Computed values

ordered Ge₀.₅Si₀.₅O₂ (space group P2₁/c), (010) surface, 10.9 Å thick film by rigid-ion Morse (force field) → specific surface energy 1.9 J/m2